With HSE06 (relaxed in HSE06), we obtain for the interstitial N2 molecule in InGaZnO4 (amorphous) (n-type limit with EF at the CBM, vs. N2 gas) (remark: a learned potential made the glass; not checked against measurements; without dispersion) a site-to-site spread (1σ) in formation energy next to voids for charge state 0 of 0.53 eV.